DFT results

Calculations on Mg2VIr3 (Cmmm) with DFT (r2SCAN) yield a bare plasma frequency ω$_{pl}$ of 1.78 eV, an RMS Fermi velocity of 2.71 ×10⁵ m/s, a ρ$_{0}$ × λ of 56.9 ×10⁻¹⁶ Ω m², a smallest principal plasma frequency of 1.20 eV, a plasma frequency along the direction where it is highest of 2.06 eV and an electrical resistivity times electron mean free path (ρ·λ) for transport along the best axis of 43.2 ×10⁻¹⁶ Ω m².

With DFT (r2SCAN), we obtain for gamma′-Fe$_{4}$N a bare plasma frequency ω$_{pl}$ of 3.20 eV, an RMS Fermi velocity of 3.03 ×10⁵ m/s, a ρ$_{0}$ × λ of 17.2 ×10⁻¹⁶ Ω m² and a current spin polarisation P of 29 %.

Calculations on α-As$_{2}$Ni with DFT (r2SCAN) yield a bare plasma frequency ω$_{pl}$ of 1.87 eV, an RMS Fermi velocity of 3.82 ×10⁵ m/s, a ρ$_{0}$ × λ of 56.5 ×10⁻¹⁶ Ω m², a smallest principal plasma frequency of 1.69 eV, a plasma frequency along the direction where it is highest of 2.01 eV and an electrical resistivity times electron mean free path (ρ·λ) for transport along the best axis of 48.4 ×10⁻¹⁶ Ω m².

Calculations on AuSi (Cmcm) with DFT (r2SCAN) yield a bare plasma frequency ω$_{pl}$ of 1.27 eV, an RMS Fermi velocity of 5.85 ×10⁵ m/s, a ρ$_{0}$ × λ of 184 ×10⁻¹⁶ Ω m², a smallest principal plasma frequency of 0.86 eV, a plasma frequency along the direction where it is highest of 1.48 eV and an electrical resistivity times electron mean free path (ρ·λ) for transport along the best axis of 136 ×10⁻¹⁶ Ω m².

With DFT (r2SCAN), we obtain for CaMg$_{2}$Sr$_{2}$ (P4/mbm) a bare plasma frequency ω$_{pl}$ of 3.90 eV, an RMS Fermi velocity of 4.86 ×10⁵ m/s, a ρ$_{0}$ × λ of 16.7 ×10⁻¹⁶ Ω m², a smallest principal plasma frequency of 3.73 eV, a plasma frequency along the direction where it is highest of 4.22 eV and an electrical resistivity times electron mean free path (ρ·λ) for transport along the best axis of 14.8 ×10⁻¹⁶ Ω m².

Calculations on CuPd$_{12}$Sc$_{3}$ (P4/mmm) with DFT (r2SCAN) yield a bare plasma frequency ω$_{pl}$ of 3.81 eV, an RMS Fermi velocity of 3.11 ×10⁵ m/s, a ρ$_{0}$ × λ of 13.8 ×10⁻¹⁶ Ω m², a smallest principal plasma frequency of 2.91 eV, a plasma frequency along the direction where it is highest of 4.19 eV and an electrical resistivity times electron mean free path (ρ·λ) for transport along the best axis of 11.8 ×10⁻¹⁶ Ω m².

With r2SCAN+rVV10, we obtain for Ac$_{4}$Ir$_{2}$Se (R$\bar{3}$m) a bare plasma frequency ω$_{pl}$ of 0.89 eV, an RMS Fermi velocity of 2.42 ×10⁵ m/s, a ρ$_{0}$ × λ of 166 ×10⁻¹⁶ Ω m², a smallest principal plasma frequency of 0.60 eV, a plasma frequency along the direction where it is highest of 1.00 eV and an electrical resistivity times electron mean free path (ρ·λ) for transport along the best axis of 134 ×10⁻¹⁶ Ω m².

Calculations on Ir$_{2}$RuZr$_{3}$ (Cmmm) with DFT (r2SCAN) yield a bare plasma frequency ω$_{pl}$ of 5.68 eV, an RMS Fermi velocity of 5.63 ×10⁵ m/s, a ρ$_{0}$ × λ of 9.31 ×10⁻¹⁶ Ω m², a smallest principal plasma frequency of 4.55 eV, a plasma frequency along the direction where it is highest of 7.02 eV and an electrical resistivity times electron mean free path (ρ·λ) for transport along the best axis of 5.90 ×10⁻¹⁶ Ω m².

With DFT (r2SCAN), we obtain for CoLa$_{4}$Sn$_{2}$ (P2$_{1}$/m) a bare plasma frequency ω$_{pl}$ of 1.75 eV, an RMS Fermi velocity of 2.71 ×10⁵ m/s, a ρ$_{0}$ × λ of 47.0 ×10⁻¹⁶ Ω m², a smallest principal plasma frequency of 1.57 eV, a plasma frequency along the direction where it is highest of 1.96 eV and an electrical resistivity times electron mean free path (ρ·λ) for transport along the best axis of 36.2 ×10⁻¹⁶ Ω m².

With DFT (r2SCAN), we obtain for Co$_{3}$FeHf$_{2}$ (R$\bar{3}$m) a bare plasma frequency ω$_{pl}$ of 3.28 eV, an RMS Fermi velocity of 3.20 ×10⁵ m/s, a ρ$_{0}$ × λ of 16.9 ×10⁻¹⁶ Ω m², a smallest principal plasma frequency of 3.20 eV, a plasma frequency along the direction where it is highest of 3.43 eV and an electrical resistivity times electron mean free path (ρ·λ) for transport along the best axis of 15.1 ×10⁻¹⁶ Ω m².

With DFT (r2SCAN), we obtain for Zr3Au5 (P4/mmm) a bare plasma frequency ω$_{pl}$ of 2.48 eV, an RMS Fermi velocity of 3.13 ×10⁵ m/s, a ρ$_{0}$ × λ of 27.0 ×10⁻¹⁶ Ω m², a smallest principal plasma frequency of 1.97 eV, a plasma frequency along the direction where it is highest of 2.70 eV and an electrical resistivity times electron mean free path (ρ·λ) for transport along the best axis of 23.2 ×10⁻¹⁶ Ω m².

Calculations on AuErPb (F$\bar{4}$3m) with DFT (r2SCAN) yield a bare plasma frequency ω$_{pl}$ of 0.39 eV, an RMS Fermi velocity of 2.30 ×10⁵ m/s and a ρ$_{0}$ × λ of 812 ×10⁻¹⁶ Ω m².

With DFT (r2SCAN), we obtain for La$_{3}$Ni$_{4}$Y (Pmm2) a bare plasma frequency ω$_{pl}$ of 3.62 eV, an RMS Fermi velocity of 3.87 ×10⁵ m/s, a ρ$_{0}$ × λ of 15.5 ×10⁻¹⁶ Ω m², a smallest principal plasma frequency of 2.41 eV, a plasma frequency along the direction where it is highest of 4.20 eV and an electrical resistivity times electron mean free path (ρ·λ) for transport along the best axis of 11.7 ×10⁻¹⁶ Ω m².

With DFT (r2SCAN), we obtain for Sc6Co2Ru (Immm) a bare plasma frequency ω$_{pl}$ of 1.28 eV, an RMS Fermi velocity of 1.55 ×10⁵ m/s, a ρ$_{0}$ × λ of 52.6 ×10⁻¹⁶ Ω m², a smallest principal plasma frequency of 1.08 eV, a plasma frequency along the direction where it is highest of 1.46 eV and an electrical resistivity times electron mean free path (ρ·λ) for transport along the best axis of 43.2 ×10⁻¹⁶ Ω m².

With DFT (r2SCAN), we obtain for Al$_{2}$CaIrRh (P4/nmm) a bare plasma frequency ω$_{pl}$ of 3.99 eV, an RMS Fermi velocity of 5.67 ×10⁵ m/s, a ρ$_{0}$ × λ of 18.3 ×10⁻¹⁶ Ω m², a smallest principal plasma frequency of 2.97 eV, a plasma frequency along the direction where it is highest of 4.42 eV and an electrical resistivity times electron mean free path (ρ·λ) for transport along the best axis of 15.1 ×10⁻¹⁶ Ω m².

Calculations on GeLa$_{4}$S$_{3}$ (R$\bar{3}$m) with r2SCAN+rVV10 yield a bare plasma frequency ω$_{pl}$ of 3.01 eV, an RMS Fermi velocity of 5.35 ×10⁵ m/s, a ρ$_{0}$ × λ of 30.6 ×10⁻¹⁶ Ω m², a smallest principal plasma frequency of 2.42 eV, a plasma frequency along the direction where it is highest of 3.26 eV and an electrical resistivity times electron mean free path (ρ·λ) for transport along the best axis of 25.7 ×10⁻¹⁶ Ω m².

Calculations on CaRh$_{2}$Y$_{2}$ (P4/mbm) with DFT (r2SCAN) yield a bare plasma frequency ω$_{pl}$ of 2.92 eV, an RMS Fermi velocity of 3.43 ×10⁵ m/s, a ρ$_{0}$ × λ of 22.3 ×10⁻¹⁶ Ω m², a smallest principal plasma frequency of 2.62 eV, a plasma frequency along the direction where it is highest of 3.44 eV and an electrical resistivity times electron mean free path (ρ·λ) for transport along the best axis of 16.6 ×10⁻¹⁶ Ω m².

Calculations on Fe$_{3}$Ge$_{2}$Zr (P6$_{3}$/mmc) with DFT (r2SCAN) yield a bare plasma frequency ω$_{pl}$ of 3.35 eV, an RMS Fermi velocity of 3.30 ×10⁵ m/s, a ρ$_{0}$ × λ of 15.9 ×10⁻¹⁶ Ω m², a smallest principal plasma frequency of 2.86 eV, a plasma frequency along the direction where it is highest of 3.57 eV and an electrical resistivity times electron mean free path (ρ·λ) for transport along the best axis of 13.9 ×10⁻¹⁶ Ω m².

Calculations on BiPd$_{8}$Si$_{2}$ (C2/m) with DFT (r2SCAN) yield a bare plasma frequency ω$_{pl}$ of 4.74 eV, an RMS Fermi velocity of 5.94 ×10⁵ m/s, a ρ$_{0}$ × λ of 13.7 ×10⁻¹⁶ Ω m², a smallest principal plasma frequency of 4.05 eV, a plasma frequency along the direction where it is highest of 5.13 eV and an electrical resistivity times electron mean free path (ρ·λ) for transport along the best axis of 11.9 ×10⁻¹⁶ Ω m².

Calculations on As$_{2}$BaNiRu (I$\bar{4}$m2) with DFT (r2SCAN) yield a bare plasma frequency ω$_{pl}$ of 3.69 eV, an RMS Fermi velocity of 3.90 ×10⁵ m/s, a ρ$_{0}$ × λ of 15.5 ×10⁻¹⁶ Ω m², a smallest principal plasma frequency of 3.01 eV, a plasma frequency along the direction where it is highest of 3.99 eV and an electrical resistivity times electron mean free path (ρ·λ) for transport along the best axis of 12.9 ×10⁻¹⁶ Ω m².

Calculations on La3TlC (Pm-3m) with DFT (r2SCAN) yield a bare plasma frequency ω$_{pl}$ of 2.16 eV, an RMS Fermi velocity of 3.07 ×10⁵ m/s and a ρ$_{0}$ × λ of 35.3 ×10⁻¹⁶ Ω m².

With DFT (r2SCAN), we obtain for Ge$_{4}$Y$_{2}$Zr$_{3}$ (P2$_{1}$/c) a bare plasma frequency ω$_{pl}$ of 1.97 eV, an RMS Fermi velocity of 2.30 ×10⁵ m/s, a ρ$_{0}$ × λ of 31.4 ×10⁻¹⁶ Ω m², a smallest principal plasma frequency of 1.75 eV, a plasma frequency along the direction where it is highest of 2.21 eV and an electrical resistivity times electron mean free path (ρ·λ) for transport along the best axis of 25.8 ×10⁻¹⁶ Ω m².

Calculations on Co$_{3}$Fe$_{5}$ (C2) with DFT (r2SCAN) yield a bare plasma frequency ω$_{pl}$ of 6.41 eV, an RMS Fermi velocity of 7.19 ×10⁵ m/s, a ρ$_{0}$ × λ of 10.3 ×10⁻¹⁶ Ω m², a smallest principal plasma frequency of 6.20 eV, a plasma frequency along the direction where it is highest of 6.65 eV and an electrical resistivity times electron mean free path (ρ·λ) for transport along the best axis of 9.43 ×10⁻¹⁶ Ω m².

With DFT (r2SCAN), we obtain for Ba$_{3}$Rh$_{4}$Zn$_{4}$ (I$\bar{4}$3m) a bare plasma frequency ω$_{pl}$ of 0.48 eV, an RMS Fermi velocity of 2.19 ×10⁵ m/s and a ρ$_{0}$ × λ of 544 ×10⁻¹⁶ Ω m².

With DFT (r2SCAN), we obtain for Ca3Ni4B4N3 (I4/mmm) a bare plasma frequency ω$_{pl}$ of 3.18 eV, an RMS Fermi velocity of 3.49 ×10⁵ m/s, a ρ$_{0}$ × λ of 18.9 ×10⁻¹⁶ Ω m², a smallest principal plasma frequency of 1.54 eV, a plasma frequency along the direction where it is highest of 3.74 eV and an electrical resistivity times electron mean free path (ρ·λ) for transport along the best axis of 14.1 ×10⁻¹⁶ Ω m².

Calculations on Al$_{9}$Sc$_{2}$Ta (P4/mmm) with DFT (r2SCAN) yield a bare plasma frequency ω$_{pl}$ of 5.43 eV, an RMS Fermi velocity of 7.16 ×10⁵ m/s, a ρ$_{0}$ × λ of 13.2 ×10⁻¹⁶ Ω m², a smallest principal plasma frequency of 5.42 eV, a plasma frequency along the direction where it is highest of 5.47 eV and an electrical resistivity times electron mean free path (ρ·λ) for transport along the best axis of 12.8 ×10⁻¹⁶ Ω m².

With DFT (r2SCAN), we obtain for Bi$_{2}$Mg$_{6}$Ni (P$\bar{6}$2m) a bare plasma frequency ω$_{pl}$ of 4.14 eV, an RMS Fermi velocity of 11.2 ×10⁵ m/s, a ρ$_{0}$ × λ of 33.5 ×10⁻¹⁶ Ω m², a smallest principal plasma frequency of 1.03 eV, a plasma frequency along the direction where it is highest of 7.03 eV and an electrical resistivity times electron mean free path (ρ·λ) for transport along the best axis of 11.8 ×10⁻¹⁶ Ω m².

Calculations on Sc7Rh2Se2 (Imm2) with DFT (r2SCAN) yield a bare plasma frequency ω$_{pl}$ of 1.50 eV, an RMS Fermi velocity of 1.62 ×10⁵ m/s, a ρ$_{0}$ × λ of 40.1 ×10⁻¹⁶ Ω m², a smallest principal plasma frequency of 1.05 eV, a plasma frequency along the direction where it is highest of 2.11 eV and an electrical resistivity times electron mean free path (ρ·λ) for transport along the best axis of 21.9 ×10⁻¹⁶ Ω m².

With DFT (r2SCAN), we obtain for InIr$_{2}$Sr$_{2}$ (C2/c) a bare plasma frequency ω$_{pl}$ of 2.62 eV, an RMS Fermi velocity of 3.47 ×10⁵ m/s, a ρ$_{0}$ × λ of 28.0 ×10⁻¹⁶ Ω m², a smallest principal plasma frequency of 2.01 eV, a plasma frequency along the direction where it is highest of 3.20 eV and an electrical resistivity times electron mean free path (ρ·λ) for transport along the best axis of 20.6 ×10⁻¹⁶ Ω m².

With DFT (r2SCAN), we obtain for GeSi$_{2}$V$_{5}$ (I4/mcm) a bare plasma frequency ω$_{pl}$ of 2.97 eV, an RMS Fermi velocity of 2.85 ×10⁵ m/s, a ρ$_{0}$ × λ of 16.7 ×10⁻¹⁶ Ω m², a smallest principal plasma frequency of 2.85 eV, a plasma frequency along the direction where it is highest of 3.02 eV and an electrical resistivity times electron mean free path (ρ·λ) for transport along the best axis of 16.3 ×10⁻¹⁶ Ω m².

Calculations on 3R-CS$_{2}$Ta$_{2}$ with r2SCAN+rVV10 yield a bare plasma frequency ω$_{pl}$ of 4.18 eV, an RMS Fermi velocity of 6.15 ×10⁵ m/s, a ρ$_{0}$ × λ of 19.0 ×10⁻¹⁶ Ω m², a smallest principal plasma frequency of 1.55 eV, a plasma frequency along the direction where it is highest of 4.99 eV and an electrical resistivity times electron mean free path (ρ·λ) for transport along the best axis of 13.3 ×10⁻¹⁶ Ω m².

Calculations on MoNbTi (Fmm2) with DFT (r2SCAN) yield a bare plasma frequency ω$_{pl}$ of 5.57 eV, an RMS Fermi velocity of 4.04 ×10⁵ m/s, a ρ$_{0}$ × λ of 7.23 ×10⁻¹⁶ Ω m², a smallest principal plasma frequency of 5.03 eV, a plasma frequency along the direction where it is highest of 5.91 eV and an electrical resistivity times electron mean free path (ρ·λ) for transport along the best axis of 6.57 ×10⁻¹⁶ Ω m².